First-principles data

## tetragonal Bi2O2Te (#139), uniaxial strain ∥ [001]: +2%
PET-MAD-S 1.6 (machine-learned potential) results
minimum optical phonon frequency ω_min at the Γ point (imaginary modes negative): 30.43 cm^-1

## CsRb2Au3Bi2 (R-3m)
DD-r2SCANH results
calculated bandgap: 1.69 eV

## Cs4KClI4 (Immm)
r2SCAN results
highest Γ-point phonon frequency of the simulation cell: 128.4 cm^-1

## Mg2Sn2Se3Te (Cm)
r2SCAN results
minimum optical phonon frequency ω_min at the Γ point (imaginary modes negative): 38.21 cm^-1

## trigonal MgCdSnS3 (#156)
HSE06 results
calculated direct gap E_g,dir: 1.780 eV

## orthorhombic Mo2B3 (#44)
PBEsol results
incompressibility: 315 GPa

## cubic Mg3Ga (#221)
r2SCAN results
minimum optical phonon frequency ω_min at the Γ point (imaginary modes negative): 138.2 cm^-1
electron-phonon coupling strength λ: 0.480
electronic MFP λ_e (T = 300 K): 12.04 nm

## tetragonal NaZnAsO4 (#82)
r2SCAN+D4 results
minimum optical phonon frequency ω_min at the Γ point (imaginary modes negative): 110.8 cm^-1
⟨ε_∞⟩: 2.791
directionally averaged long-wavelength refractive index: 1.671
optical anisotropy Δn (n_e − n_o): 0.009

## trigonal Cs3NaMoWO8 (#156), -1% (0001) biaxial strain
vdW-DF3-opt1 results
calculated bandgap: 4.55 eV

## rhombohedral Ta3Mo4 (#160)
PBEsol results
ΔH_f: -0.14 eV per atom

## trigonal SnSi5 (#156), +3% (0001) biaxial strain
r2SCAN results
atomic volume: 23.4 Å^3/atom

## cubic ScPdAgZn (#216)
HSE06 results
minimum optical phonon frequency ω_min at the Γ point (imaginary modes negative): 89.48 cm^-1

## orthorhombic CaBaTi2O6 (#38)
r2SCAN results
remark: doubtful
electron band mass: 0.79 mₑ

## CoPt2Cu (P4/mmm)
optPBE-vdW results
magnetization M: 0.63 μB/atom

## B19 TiNi (#51)
vdW-DF-C09 results
remark: doubtful: the average over energy may be far from the value at the Fermi level itself, and can even change the other way
density of electronic states g(E) within roughly 0.2 eV on either side of the Fermi level: 0.998 states/eV per atom

## monoclinic Sr2CaIn3Bi6 (#12), +1.5% shear, axes [001] and [010]
PBEsol results
density of electronic states g(E) within roughly 0.4 eV on either side of the Fermi level: 0.458 states/eV per atom
elastic strain energy: 0.369 meV/atom
shear stress component: 0.246 GPa

## InB4N5 (Imm2)
HSE06 results
calculated bandgap: 3.12 eV

## monoclinic In5GaAsPSb4 (#8), uniaxial strain ∥ [100]: +0.5%
PBEsol results
remark: without LO-TO splitting
maximum zone-center phonon frequency (no LO-TO splitting): 291 cm^-1

## orthorhombic Mg2Cd3Se2Te3 (#44), at 2 gigapascals
r2SCAN+D4 results
⟨ε_∞⟩: 5.998
directionally averaged long-wavelength refractive index: 2.449

## cubic SiP2
HSE12s results
calculated bandgap: 0.00 eV
measured: SiP2 (phase not stated): band gap = 2.0 eV

## cubic Rh7Ga (#225)
r2SCAN results
theoretical density: 11.96 g/cm^3
mean nearest-neighbor separation: 2.687 Å
cell parameter a: 7.599 Å
average of the 12 shortest interatomic distances from the Rh site: 2.687 Å

## MgAl2TiO6 (R-3)
PBEsol results
static dielectric constant κ: 17.8

## Au4Se4Br3Cl (P1)
PET-OMAD-S+D3(BJ) (machine-learned potential) results
incompressibility: 29 GPa

## trigonal GaAl3P3Sb (#156)
HSE06 results
ΔH_f: -0.50 eV per atom